When N substituting for O (next to 1 Cd, 3 Mg and 2 Zn) in Mg2CdZnO4 (space group C2/m) (25% N) is calculated with DFT-PBEsol (remark: doubtful: the moment doesn't fit the electron count, so bands are partly filled on this k-mesh), the net spin magnetisation per cell is 0.750 μ_B and the largest local magnetic moment (spin contribution) is 0.339 μ_B.